wurtzite ZnO with Na on 16.7% of the cation sites and B on 16.7% of the cation sites, stress-free, one quasi-random Zn32Na8B8O48 cell by hybrid DFT (HSE06) (remark: not checked against measurements) → thickness coupling coefficient kt² 11.0 %
HfO2 (Pca21), Sr on Hf's site, charge -1, spin 1/2, about C1 symmetry, nucleus: Hf with 7 O at 2.02 to 2.27 Å, 4.0 Å from the atom with the most spin by hybrid DFT (HSE06) (remark: this charge is never the stable one; the electron may be partly the host's own; the isotropic part lacks core polarization) → smallest-magnitude principal value of the ¹⁷⁷Hf hyperfine tensor 12.1 MHz, hafnium-177 hyperfine interaction tensor eigenvalue with the middle absolute value 12.3 MHz, ¹⁷⁷Hf A-tensor eigenvalue of largest magnitude 26.5 MHz
ceria (CeO2) (Fm-3m), Au on Ce's site by hybrid DFT (HSE06) (remark: a lower state may be missing; a further charge may be stable) → lowest stable charge state q -3 e
Ti(0001) with 0.8 Br per nm² on its terrace, etch step *TiBr + *Br → TiBr2(g) (the Ti is an adatom, and takes Br from the terrace), 1.19 nm² cell by r2SCAN+rVV10 (remark: other bonds change too; r2SCAN+rVV10's magnetism here may be an artefact) → zero-point energy correction to the barrier height -0.01 eV
CH3OH* dissociation into CH3* and OH* on Ir(111) with 7.8 preadsorbed CO per nm², 1.03 nm² surface supercell by rev-vdW-DF2 (remark: this method missed its lab check on clean surfaces' barriers; the layer rearranges into a higher form than its reference, and a lower one may exist; a lower path, on which other bonds change too, may exist) → transition-state energy relative to the adsorbed reactant 2.19 eV, reverse barrier height, E_b,rev, from products at infinite separation on the surface 1.84 eV, E_a,app (from the gas-phase reactant) 1.78 eV, coverage-induced shift of the transition-state energy from its clean-surface value, both relative to the gas phase 0.34 eV
NiSi (Pnma, orthorhombic), N at a vacancy of Ni near Ni on Si's site by DFT (r2SCAN) (remark: another form has nearly the same energy) → N offset from the closest perfect-lattice Ni site 1.06 angstrom
w-AlN, Ge–Sc defect pair (Ge_Al–Sc_Al), charge -1, atom: N with 3 Al at 1.89 to 1.90 Å and 1 Ge at 1.99 Å, 2.0 Å from the defect by r2SCAN ΔSCF (remark: such values missed their lab check) → E_B(N 1s) − E_B(N 1s, perfect crystal) -0.30 eV, N 1s BE shift due to initial-state effects, relative to the perfect lattice 0.08 eV, ΔE_B(N 1s) due to final-state effects (vs. the pristine host) -0.38 eV
adsorbate-free Mo(110), band of the rock of CH3 bonded to In (2 modes per cell) at the reacting site after the step InMe3 → InMe2* + Me*, 1.1 nm² supercell by rev-vdW-DF2 (remark: not checked against measurements; the product may have lower forms) → infrared intensity per cell for polarization perpendicular to the surface 0.6 km/mol
quartz (SiO2) (P3221, trigonal), vacancy–H defect pair (V_Si–H_i), total magnetization (μB): 1 for q = -2, 0 for q = -3, metastable minimum for q = -3 by hybrid DFT (HSE06) (remark: one charge is never the lowest (negative U); an unsure charge correction; the carrier changes its orbital on the way; one vibration describes it poorly; such barriers missed their lab check, and real ones can be far lower) → classical electron capture barrier at charge -2 from the configuration coordinate diagram 0.03 eV, Marcus-theory energy barrier to electron capture, initial charge -2 0.02 eV
Ru(0001), with a quarter layer of O in hcp hollows (2×2), surface O atom (bonded to 3 Ru, and to Ti of the adsorbate; 0.4 Å above the adsorbate-free surface's top heavy atom) beside intact adsorbed TiBr4, coverage 0.99 per nm² by RPBE ΔSCF on r2SCAN+rVV10 geometries (remark: its lab check passed, but had no case like this; partly dissociated, with a bond stretched by over 18%; at best metastable, as a reacted form is lower; a bond of the surface opens) → BE(O 1s) relative to the Fermi edge with single-line experimental calibration 530.45 eV
rutile (TiO2), Ga–Ga defect pair (Ga_Ti–Ga_Ti), charge -1, spin 1/2, about C2 symmetry, nucleus: Ga with 6 O at 1.93 to 2.04 Å, part of the defect, 2.04 Å from the atom with the most spin, mean of 2 alike by r2SCAN on HSE06 geometries (remark: this charge is never the stable one; the isotropic part lacks core polarization; in a test radical the isotropic part was over 25% off the all-electron value) → gallium-69 contact hyperfine constant -56.5 MHz, anisotropic part (A∥ − a_iso)/2 of the ⁶⁹Ga hyperfine interaction -0.89 MHz
4H-SiC (P63mc, hexagonal), Mo in an interstitial position (Mo_i), 4H polytype, charge +3, spin 3/2, about C3v symmetry, nucleus: Si with 4 C at 1.87 to 1.88 Å, 3.97 Å from the atom with the most spin, mean of 3 alike by PBEsol on HSE06 geometries (remark: the ground state is unsure; the isotropic part lacks core polarization) → ²⁹Si a_iso 3.21 MHz, anisotropic HF interaction constant b for ²⁹Si (defined by A∥ = a + 2b) 0.07 MHz
2×1-reconstructed (100) face of silicon with each row consisting of identically oriented NH2–Si–Si–H dimers, band of the wag of NH2 bonded to Si (the higher in wavenumber of 2 such; one mode per cell) at the reacting site after the step N-H* + MoO2Cl2 → N-MoO2Cl* + HCl, 1.2 nm² supercell by DFT (PBEsol) (remark: not checked against measurements; the product may have lower forms; rough, from few k-points) → integrated IR absorption intensity per cell, summed over both in-plane polarisations 360 km/mol
hydroxylated m-ZrO2(001) with 7.5 bridging OH/nm², loss peak (mostly the bend of OH bonded to two Zr) in the infrared difference spectrum (after less before, reacting groups only, field normal to the surface, 20 cm-1 line width) of the step O-H* + SiMe3(NMe2) → O-SiMe3* + HNMe2, 1.1 nm² supercell by r2SCAN+rVV10 (remark: not checked against measurements; the product may have lower forms) → integrated IR intensity of a single line as high as the loss peak, per cell 4.3 km/mol
As-site-doped AlAs (F-43m) with 3.4×10²⁰ S atoms per cm³ (1.56% of that sublattice), periodic dopants in charge state q = 0, undoped lattice parameters from r2SCAN, w/o SOC by TASK on r2SCAN geometries (remark: the same calculation in HSE06 missed its lab check) → calculated electron-induced band gap change in the pristine host (jellium model, equal carrier density) -0.028 eV, optical effective mass m*_opt of the dopant-free host with as many extra electrons and a uniform neutralizing background 0.358 m₀, unscreened plasma energy ħω_p of the undoped host at the same electron density in jellium 1.15 eV
wurtzite GaN, O–vacancy defect pair (O_N–V_Ga), μ_tot(q = 0) = 2 μB, μ_tot(q = -1) = 1 μB by HISS (remark: the spin is unsure; such values missed their lab check) → vertical optical emission energy, conduction band to defect, charge 0 before capture 1.44 eV, vertical defect-to-conduction-band transition energy, initial charge -1 2.89 eV, vertical transition energy for radiative hole capture, initial charge state -1 1.17 eV, vertical valence-band-to-defect transition energy, initial charge 0 2.62 eV